Calculated properties

With LAK on r2SCAN geometries, we obtain for an O atom (bonded to 1 In and 2 Ga at 1.81 to 2.10 Å) in amorphous InGaZnO4 (cooled at 3 K/ps) (defect-free, quenched sample 3) (remark: such values missed their lab check; a learned potential made the glass) an oxygen-17 quadrupolar coupling C_Q of 3.39 MHz.